Calculated properties

With RPBE//r2SCAN+rVV10, we obtain for the removal of one surface atom as NiO(g) on initially bare NiSi(010) surface (Pnma, shortest axis b) at an adsorbed O coverage of 0.9 nm⁻² (1.13 nm² cell) (remark: not checked against measurements; a rebuilt layer, which a real surface needn't reach; an upper bound; the starting surface has a lower form) a lowest-energy removal cost among the sites examined, any ligands taken off the surface of 6.40 eV.
Calculations on the removal of one surface atom as Ta(g) on initially unpassivated cubic TaN(100) with oxygen adsorbed to an areal density of 7.8 atoms/nm² (0.77 nm² cell) with r2SCAN+rVV10 (remark: not checked against measurements; a rebuilt layer, which a real surface needn't reach; an upper bound; r2SCAN+rVV10's magnetism here may be an artefact; the starting surface has a lower form) yield a lowest-energy removal cost among the sites examined, any ligands taken off the surface of 9.91 eV.
Calculations on the removal of one surface atom as NH3(g) on (0001) face of beta-Si$_{3}$N$_{4}$ bearing, per square nanometer, 6.0 F and 6.0 NH, then modified by adsorption of 5.3 HF per square nanometer (1.50 nm² cell) with r2SCAN+rVV10 (remark: not checked against measurements; a rebuilt layer, which a real surface needn't reach; an upper bound) yield a lowest-energy removal cost among the sites examined, any ligands taken off the surface of 0.74 eV.
Calculations on the removal of one surface atom as AuCl3(g) on initially bare Au(111), after adsorbing 6.9 Cl per nm² (0.87 nm² cell) with r2SCAN+rVV10 (remark: not checked against measurements; a rebuilt layer, which a real surface needn't reach; an upper bound) yield a lowest-energy removal cost among the sites examined, any ligands taken off the surface of 3.80 eV.
With rev-vdW-DF2//r2SCAN+rVV10, we obtain for the removal of one surface atom as NbO2(g) on initially clean Nb(110) after adsorption of 13.0 O atoms per nm² (0.92 nm² cell) (remark: not checked against measurements; an upper bound) a lowest-energy removal cost among the sites examined, any ligands taken off the surface of 7.51 eV.
Calculations on the removal of one surface atom as SiBr(g) on 4H-SiC(0001), with one H on each top Si atom, after replacing 9.2 H per nm² by Br (0.98 nm² cell) with RPBE//r2SCAN+rVV10 (remark: not checked against measurements; a rebuilt layer, which a real surface needn't reach; an upper bound; on the hexagonally stacked one of this polytype's two terraces) yield a lowest-energy removal cost among the sites examined, any ligands taken off the surface of 5.05 eV.
With HSE06//r2SCAN+rVV10, we obtain for the removal of one surface atom as NH3(g) on GaN (10-10) slab with every top Ga bonded to one NH$_{2}$ and every top N to one H, plus 4.1 adsorbed HF per nm² (0.99 nm² cell) (remark: not checked against measurements; an upper bound) a lowest-energy removal cost among the sites examined, any ligands taken off the surface of 0.33 eV.
Calculations on the removal of one surface atom as NH3(g) on ZrN(100) + 19.1 H/nm² (adsorbed on the bare surface) (0.84 nm² cell) with RPBE//r2SCAN+rVV10 (remark: not checked against measurements; a rebuilt layer, which a real surface needn't reach; an upper bound) yield a lowest-energy removal cost among the sites examined, any ligands taken off the surface of 0.92 eV.
With rev-vdW-DF2//r2SCAN+rVV10, we obtain for the removal of one surface atom as GaF3(g) on GaAs(110) + 22.2 F/nm² (adsorbed on the bare surface) (1.35 nm² cell) (remark: not checked against measurements; a rebuilt layer, which a real surface needn't reach; an upper bound) a lowest-energy removal cost among the sites examined, any ligands taken off the surface of 2.52 eV.
With HSE06//r2SCAN+rVV10, we obtain for the removal of one surface atom as CuBr(g) on initially bare Cu2O(111), after adsorbing 9.7 HBr per nm² (1.24 nm² cell) (remark: not checked against measurements; a rebuilt layer, which a real surface needn't reach; an upper bound) a lowest-energy removal cost among the sites examined, any ligands taken off the surface of 1.94 eV.
With HSE06//r2SCAN+rVV10, we obtain for the removal of one surface atom as PBr3(g) on InP(110) + 5.4 Br/nm² (adsorbed on the bare surface) (1.47 nm² cell) (remark: not checked against measurements; a rebuilt layer, which a real surface needn't reach; an upper bound) a lowest-energy removal cost among the sites examined, any ligands taken off the surface of 3.73 eV.
With rev-vdW-DF2//r2SCAN+rVV10, we obtain for the removal of one surface atom as Co(g) on initially bare CoSi2(111), ending in a Si-Co-Si trilayer, after adsorbing 0.9 S per nm² (1.10 nm² cell) (remark: not checked against measurements; an upper bound) a lowest-energy removal cost among the sites examined, any ligands taken off the surface of 5.87 eV.
Calculations on the removal of one surface atom as H2O(g) on initially bare m-WO$_{3}$(001) after adsorption of 2.8 HCl/nm² (1.08 nm² cell) with rev-vdW-DF2//r2SCAN+rVV10 (remark: not checked against measurements; an upper bound) yield a lowest-energy removal cost among the sites examined, any ligands taken off the surface of 1.10 eV.
With r2SCAN+rVV10, we obtain for the removal of one surface atom as LaF3(g) on fluorinated hexagonal La$_{2}$O$_{3}$(0001) with F in a reconstructed form, loaded with 1.7 HF molecules per nm² (1.20 nm² cell) (remark: not checked against measurements; a rebuilt layer, which a real surface needn't reach; an upper bound) a lowest-energy removal cost among the sites examined, any ligands taken off the surface of 6.33 eV.
Calculations on the removal of one surface atom as Ir(g) on initially clean Ir(111) after adsorption of 7.9 O atoms per nm² (0.76 nm² cell) with r2SCAN+rVV10 (remark: not checked against measurements; an upper bound) yield a lowest-energy removal cost among the sites examined, any ligands taken off the surface of 8.53 eV.
With RPBE//r2SCAN+rVV10, we obtain for the removal of one surface atom as CBr4(g) on diamond(100)-(2×1), with one H on each dimer atom, after replacing 7.9 H per nm² by Br (1.01 nm² cell) (remark: not checked against measurements; an upper bound) a lowest-energy removal cost among the sites examined, any ligands taken off the surface of 6.02 eV.